HSE06 on r²SCAN+rVV10 geometries predicts that vacancy-compensated Mg-doped ZrO2 in the antipolar Pbca structure, 3.12% Mg on cation sites, 1.56% V_O on O sites (epitaxially strained to the (001) plane of the polar phase at +2% biaxial strain, in its own lowest-energy orientation, single Zr31MgO63 SQS) (remark: not checked against measurements) has a highest filled level relative to the polar Pca21 film's (aligned at the anions) of -0.09 eV and a lowest empty level relative to the polar Pca21 film's (aligned at the anions) of 0.04 eV. HSE06 on r²SCAN+rVV10 geometries predicts that vacancy-compensated Y-doped ZrO2 in the antipolar Pbca structure, 6.25% Y on cation sites, 1.56% V_O on O sites (epitaxially strained to the (001) plane of the polar phase at -3% biaxial strain, in its own lowest-energy orientation, single Zr30Y2O63 SQS) (remark: not checked against measurements) has a highest filled level relative to the polar Pca21 film's (aligned at the anions) of -0.22 eV and a lowest empty level relative to the polar Pca21 film's (aligned at the anions) of -0.12 eV. HSE06 on r²SCAN+rVV10 geometries predicts that tetragonal (P42/nmc) HfO2:Mg with Mg at a cation-site fraction of 3.12% and compensating V_O at an O-site fraction of 1.56% (epitaxially strained to the (111) plane of the polar phase at 0% biaxial strain, in its own lowest-energy orientation, single Hf31MgO63 SQS) (remark: not checked against measurements; the tetragonal cell is distorted, and is tetragonal only on average) has a highest filled level relative to the polar Pca21 film's (aligned at the anions) of -0.09 eV and a lowest empty level relative to the polar Pca21 film's (aligned at the anions) of 0.56 eV. HSE06 on r²SCAN+rVV10 geometries predicts that vacancy-compensated Sr-doped HfO2 in the antipolar Pbca structure, 3.12% Sr on cation sites, 1.56% V_O on O sites (epitaxially strained to the (111) plane of the polar phase at +1% biaxial strain, in its own lowest-energy orientation, single Hf31SrO63 SQS) (remark: not checked against measurements) has a highest filled level relative to the polar Pca21 film's (aligned at the anions) of -0.07 eV and a lowest empty level relative to the polar Pca21 film's (aligned at the anions) of 0.53 eV. HSE06 on r²SCAN+rVV10 geometries gives polar orthorhombic (Pca21) ZrO2 with Sr on 3.12% of the cation sites and compensating vacancies on 1.56% of the O sites (clamped to the polar phase's (111) plane at 0% biaxial strain, in its own lowest orientation, one quasi-random Zr31SrO63 cell) (remark: not checked against measurements) a highest filled level relative to the polar Pca21 film's (aligned at the anions) of 0.00 eV and a lowest empty level relative to the polar Pca21 film's (aligned at the anions) of 0.00 eV. HSE06 on r²SCAN+rVV10 geometries predicts that HfO2:Ce (6.25 cat%) in the monoclinic P21/c phase (epitaxially strained to the (111) plane of the polar phase at +1% biaxial strain, in its own lowest-energy orientation, single Hf30Ce2O64 SQS) (remark: not checked against measurements; the monoclinic phase is strongly distorted) has a highest filled level relative to the polar Pca21 film's (aligned at the anions) of -0.20 eV and a lowest empty level relative to the polar Pca21 film's (aligned at the anions) of -0.12 eV. HSE06 on r²SCAN+rVV10 geometries predicts that ZrO2 (polar orthorhombic Pca2₁) doped with Ba on 3.12% of the cation sublattice and charge-balanced by vacancies on 1.56% of O sites (epitaxially strained to the (111) plane of the polar phase at +1% biaxial strain, in its own lowest-energy orientation, single Zr31BaO63 SQS) (remark: not checked against measurements) has a highest filled level relative to the polar Pca21 film's (aligned at the anions) of 0.00 eV and a lowest empty level relative to the polar Pca21 film's (aligned at the anions) of 0.00 eV. HSE06 on r²SCAN+rVV10 geometries gives vacancy-compensated Ba-doped HfO2 in the antipolar Pbca structure, 3.12% Ba on cation sites, 1.56% V_O on O sites (epitaxially strained to the (001) plane of the polar phase at 0% biaxial strain, in its own lowest-energy orientation, single Hf31BaO63 SQS) (remark: not checked against measurements) a highest filled level relative to the polar Pca21 film's (aligned at the anions) of -0.08 eV and a lowest empty level relative to the polar Pca21 film's (aligned at the anions) of 0.16 eV. HSE06 on r²SCAN+rVV10 geometries gives tetragonal (P42/nmc) HfO2 (clamped to the polar phase's (101) plane at -1% biaxial strain, in its own lowest orientation) (remark: not checked against measurements) a highest filled level relative to the polar Pca21 film's (aligned at the anions) of -0.12 eV and a lowest empty level relative to the polar Pca21 film's (aligned at the anions) of 0.08 eV. HSE06 on r²SCAN+rVV10 geometries predicts that vacancy-compensated Sc-doped ZrO2 in the antipolar Pbca structure, 6.25% Sc on cation sites, 1.56% V_O on O sites (epitaxially strained to the (111) plane of the polar phase at -1% biaxial strain, in its own lowest-energy orientation, single Zr30Sc2O63 SQS) (remark: not checked against measurements) has a highest filled level relative to the polar Pca21 film's (aligned at the anions) of -0.10 eV and a lowest empty level relative to the polar Pca21 film's (aligned at the anions) of -0.07 eV. HSE06 on r²SCAN+rVV10 geometries gives ZrO2 (polar orthorhombic Pca2₁) doped with Ca on 3.12% of the cation sublattice and charge-balanced by vacancies on 1.56% of O sites (epitaxially strained to the (001) plane of the polar phase at -2% biaxial strain, in its own lowest-energy orientation, single Zr31CaO63 SQS) (remark: not checked against measurements) a highest filled level relative to the polar Pca21 film's (aligned at the anions) of -0.05 eV and a lowest empty level relative to the polar Pca21 film's (aligned at the anions) of -0.05 eV. HSE06 on r²SCAN+rVV10 geometries gives tetragonal (P42/nmc) ZrO2 with Ce on 6.25% of the cation sites (clamped to the polar phase's (111) plane at +2% biaxial strain, in its own lowest orientation, one quasi-random Zr30Ce2O64 cell) (remark: not checked against measurements; the tetragonal cell is distorted, and is tetragonal only on average) a highest filled level relative to the polar Pca21 film's (aligned at the anions) of -0.06 eV and a lowest empty level relative to the polar Pca21 film's (aligned at the anions) of 0.06 eV. HSE06 on r²SCAN+rVV10 geometries predicts that monoclinic (P21/c) HfO2 with Al on 6.25% of the cation sites and compensating vacancies on 1.56% of the O sites (clamped to the polar phase's (111) plane at -2% biaxial strain, in its own lowest orientation, one quasi-random Hf30Al2O63 cell) (remark: not checked against measurements; the polar phase is strongly distorted; the monoclinic phase is strongly distorted) has a highest filled level relative to the polar Pca21 film's (aligned at the anions) of -0.08 eV and a lowest empty level relative to the polar Pca21 film's (aligned at the anions) of -0.08 eV. HSE06 on r²SCAN+rVV10 geometries predicts that non-polar orthorhombic (Pbcn) HfO2 with uncompensated vacancies on 1.56% of the O sites (lattice-matched to the (001) plane of the polar phase at -2% biaxial strain, in its own lowest-energy orientation, Hf32O63 supercell) (remark: not checked against measurements) has a highest filled level relative to the polar Pca21 film's (aligned at the anions) of 0.08 eV and a lowest empty level relative to the polar Pca21 film's (aligned at the anions) of 0.14 eV. HSE06 on r²SCAN+rVV10 geometries gives Hf0.5Zr0.5O2 (polar orthorhombic Pca2₁) doped with Ca on 3.12% of the cation sublattice and charge-balanced by vacancies on 1.56% of O sites (epitaxially strained to the (111) plane of the polar phase at +1% biaxial strain, in its own lowest-energy orientation, single Zr16Hf15CaO63 SQS) (remark: not checked against measurements) a highest filled level relative to the polar Pca21 film's (aligned at the anions) of 0.00 eV and a lowest empty level relative to the polar Pca21 film's (aligned at the anions) of 0.00 eV. HSE06 on r²SCAN+rVV10 geometries gives Ti-doped tetragonal Hf0.5Zr0.5O2 (P42/nmc) with 6.25% of the cation sites substituted (epitaxially strained to the (111) plane of the polar phase at 0% biaxial strain, in its own lowest-energy orientation, single Hf15Zr15Ti2O64 SQS) (remark: not checked against measurements) a highest filled level relative to the polar Pca21 film's (aligned at the anions) of -0.16 eV and a lowest empty level relative to the polar Pca21 film's (aligned at the anions) of 0.34 eV.